Computed values

| Formula | Symmetry | Case | Functional | Remark | Result | experiment |
|---|---|---|---|---|---|---|
| wurtzite zinc oxide | - | (0001) plane strained biaxially by -0.75% | revTPSS | - | calculated smallest direct gap 0.679 eV | unstrained ZnO (wurtzite, P63mc): band gap = 3.4 eV (300 K) |
| Ba₂ZrNbO₆ | P4/mmm | - | MACE-MPA-0 (machine-learned potential) | - | bulk modulus 151 GPa | - |
| SnSbBr | P3m1 | - | DFT-LDA | doubtful: the cell is unstable against strain in DFT | elastic constant C11 52.19 GPa; elastic constant C12 31.97 GPa; elastic constant C13 28.35 GPa; elastic constant C33 46.02 GPa; elastic constant C44 -13.03 GPa | - |
| ordered Sn₀.₁₂₅Ge₀.₈₇₅ | P3m1 | - | MACE-MPA-0 (machine-learned potential) | - | formation energy 0.03 eV/atom | - |
| MoCoAl₂ | P4/mmm | - | DFT-LDA | - | lowest optical phonon at the zone centre (negative if imaginary) 135.2 cm⁻¹ | - |
| Ti₂PdAu | Pmm2 | - | DFT (PBE) | - | volume 16.3 Å³/atom | - |
| alpha-PbO2-type SnO2 | Pbcn | - | revPBE | - | formation energy -1.34 eV/atom | SnO2 (tetragonal, P42/mnm): formation enthalpy = -580.7 kJ/mol (298 K) |
| LuScO₃ (lutetium scandate) | P3m1 | - | DFT (PBEsol) | - | hole mass (harmonic mean over directions) 0.843 m_e | - |
| HfWS₄ | P4̄m2 | - | r2SCAN meta-GGA | - | density of states within about 0.2 eV of the Fermi level 0.727 states/eV per atom | - |
| ordered Hf₀.₄Zr₀.₄Ti₀.₂O₂ | R3̄m | - | PBEsol0 | - | calculated band gap 4.33 eV | - |
| cubic boron nitride | - | - | HSEsol | - | calculated band gap 5.68 eV | band gap = 6.4 eV (zincblende, 300 K) |
| Ni2GeSi | P21/m | +1.6% biaxial strain in the (100) plane | DFT-LDA | - | density of states within about 0.2 eV of the Fermi level 0.312 states/eV per atom | - |
| W₂Mo | Fmmm | uniaxial strain ε = -3% along [100] | DFT (PBE) | - | lattice constant a 3.081 Å; lattice constant b 4.543 Å; lattice constant c 13.58 Å; density 16.21 g/cm³; mean distance to the nearest neighbour 2.733 Å; shortest distance from W to its first shell of neighbours 2.733 Å | - |
| GeBiSbTe₄ | - | sheet | MS2 | - | calculated band gap 0.45 eV | - |
| RuNbO₄ | Cmmm | - | SevenNet-0 (machine-learned potential) | - | shear modulus (Hill average) 59.41 GPa; Young's modulus (Hill average) 163.5 GPa | - |
| Hf₂ZrNbO₈ | Pmm2 | - | DFT (PBE) | - | lattice constant a 3.594 Å; lattice constant b 3.594 Å; lattice constant c 10.43 Å; density 8.253 g/cm³; mean distance to the nearest neighbour 2.060 Å | - |